Simulation summary

According to PBE0-D3(BJ)/SMD//B3LYP-D4, water-induced Si–Ge bond scission in aqueous SiH₂(GeH₃)-GeH₃ (a molecular model of SiGe) (no additional explicit waters, 1 M etchant, direct pathway without adduct formation) (remark: this method missed its lab check) has a ΔG of the reactant complex vs. separated reactants (25 °C) of 9.7 kJ/mol, an activation free energy with respect to the isolated reactants at 25 °C (Si–Ge scission with Si–O formation and H transfer) of 163.7 kJ/mol and a Gibbs free energy change from the separated reactants to the product complex at 25 °C of -20.8 kJ/mol. At the RPBE on rescaled rev-vdW-DF2 geometries level, Hf on one N site 0.8 Å below the N-terminated ε-TaN(101̄1) surface (Hf moves off-site on relaxation) (remark: the same calculation in rev-vdW-DF2 missed its lab check on pure metals; reference state: metastable, as a structure with a displaced host atom lies over 1 eV lower) shows an E_seg (vs. equivalent site 4.8 Å deep, negative when this site is preferred) of -8.42 eV. According to ωB97M-V//r2SCAN+rVV10, SiH₃(NiPr₂) on an isolated h-BN monolayer (no support) (molecularly adsorbed at 0.74 per nm²) (remark: not checked against measurements) has an electronic adsorption energy ΔE_ads, exothermic negative of -0.62 eV. According to r2SCAN meta-GGA, La_i in amorphous La₂Si₂O₇ (charge q = +2, E_F − E_VBM = E_g/2, mean of the per-cell minimum-energy sites) (remark: not checked against measurements; a learned potential made the glass; charge or spin leaves the guest in some cells) has a formation energy in the La-rich limit (bulk La reference) of -3.17 eV and a solution energy referenced to the isolated La atom of -7.09 eV. At the ωB97M-V/SMD//B3LYP-D4 level, the second intermediate in the aqueous cleavage of the Si-Ge bond of Si(GeH₃)(SiH₃)(OH)-GeH₃ (a cluster model of SiGe) by F⁻ (3 further explicit waters, etchant at 1 mol/L, associative path; at this point: with the bond broken and a new group on the center) shows a Wiberg bond order between the central Si and the leaving Ge of 0.19, an IAO partial charge of the central Si of 1.09 e, a leaving Ge atom charge (IAO) of -0.30 e and a Wiberg bond order of the new Si–F bond of 0.54. According to rev-vdW-DF2, the band of the bend of OH bonded to Si (mixed with the motion of the slab's own bonds; the 3rd highest in wavenumber of 3 such; 2 modes per cell) at the reacting site after the step O-H* + O-MoOCl3* → (O)2MoOCl2* + HCl (earlier: MoOCl4 binds at O-H and loses Cl as HCl) on amorphous SiO₂ with 4.1 OH/nm² (computational cell 1.5 nm² in area) (remark: such values missed their lab check in r2SCAN+rVV10; one small patch, and a learned potential made the glass; the product may have lower forms) has an intensity-weighted ⟨ν̃_harm⟩ of 840 cm⁻¹. According to rev-vdW-DF2//r2SCAN+rVV10, the reaction O-H* + SiHCl3 → O-SiHCl2* + HCl (first ligand exchange) on amorphous InGaZnO4 with 6.9 OH per nm² (1.16 nm² cell) (remark: r2SCAN+rVV10 missed its lab check on barriers; a higher saddle may lie on the way; one patch of a glass that a learned potential made) has a relative energy of the TS (separated reactants = 0) of -0.29 eV and a transition-state energy relative to the adsorbed products of 0.77 eV. According to LAK on r2SCAN geometries, an O atom (bonded to 3 Ga; 3.51 Å from the defect) at interstitial H (charge +1; as a hydroxyl; nearest metals Ga at 2.4 Å, Ga at 2.5 Å, Ga at 2.6 Å, Ga at 3.0 Å and Ga at 3.4 Å) in amorphous In-Ga-O with In:Ga = 1:5 (remark: such values missed their lab check; a learned potential made the glass) has an oxygen-17 quadrupolar coupling C_Q of 4.35 MHz. At the HSE06 (relaxed in HSE06) level, an H-occupied O vacancy in amorphous Ga-Zn oxide with Ga:Zn = 5:1 (averaged across sites) (remark: a learned potential made the glass; not checked against measurements; the RPA puts such levels lower in energy; at some sites another trap is over 1 eV lower) shows an E_CBM - E(-/+) of -0.05 eV and an E_CBM − ε(+1/-1), with any energy-lowering hop made in each charge state of -0.14 eV. At the HSE06 + one-dimensional multiphonon theory level, nitrogen on a lattice site neighboring hydrogen in an interstitial position in diamond (carbon) (net spin moment: 1 μB for charge +1, 0 μB for charge 0) (remark: such values missed their lab check badly, and real capture can be far faster) shows a hole capture cross section by direct multiphonon emission at 300 K for the defect in charge state 0 of 6.1e-16 cm², a hole capture cross section by direct multiphonon emission at 150 K for the defect in charge state 0 of 8.6e-16 cm², a hole capture cross section by direct multiphonon emission at 450 K for the defect in charge state 0 of 5.1e-16 cm², a C_p (300 K, direct multiphonon capture, defect charge q = 0 before capture) of 9.1e-09 cm³/s and a local Arrhenius activation energy of the cross-section for capturing a hole at charge 0, near 300 K of -0.01 eV. At the HSE06 hybrid DFT level, a fluorine-for-oxygen substitution neighboring an yttrium-for-hafnium substitution in ferroelectric orthorhombic hafnium(IV) oxide (charge +1, spin 1/2, on the O site with 3 Hf at a mean 2.10 Å, about C1 symmetry, nucleus: Hf with 7 O at 2.03 to 2.28 Å, 4.54 Å from the atom with the most spin) (remark: the electron may be partly the host's own; the isotropic part lacks core polarization) shows an A_iso(¹⁷⁷Hf) of 2.81 MHz and an axial part (A∥ − A_iso)/2 of the ¹⁷⁷Hf hyperfine tensor of 2.04 MHz. At the PBEsol on HSE06 geometries level, a chlorine-for-oxygen substitution neighboring a hafnium-for-zirconium substitution in m-zirconium(IV) oxide (charge 0, spin 1/2, on the O site with 3 Zr at a mean 2.09 Å, about C1 symmetry, nucleus: Cl with 1 Hf at 2.42 Å, 2 Zr at 2.44 to 2.59 Å and 3 O at 2.65 to 2.70 Å, part of the defect, 2.44 Å from the atom with the most spin) (remark: the isotropic part lacks core polarization; in a test radical the isotropic part was over 25% off the all-electron value) shows a ³⁵Cl isotropic HFCC of -2.10 MHz and an anisotropic ³⁵Cl hyperfine parameter b (A∥ = a + 2b) of 0.44 MHz.